Computed values

[HSE06+D3] C6H4F8N2O6 (space group P-1): theoretical minimum direct band gap = 6.383 eV
[GGA-PBEsol] SnSiO4 (space group R3m) (remark: doubtful: the cells may differ in a second way, such as a distortion that only some of them made, so their differences needn't come from the stated change): volume per atom = 18.4 Å³ per atom